DFT results

Crystal & Symmetry & System & Functional & Theoretical direct gap E$_g$,dir [eV] \\
\hline
(010)-oriented monoclinic GaAl$_3$As$_3$Sb surface & No. 8 & 4.1 Å thin film & PBE0@PBE & 3.135 \\
(11-20)-oriented rhombohedral MgZnSe$_2$ surface & No. 160 & 6.1 Å thin film & RPBE & 2.416 \\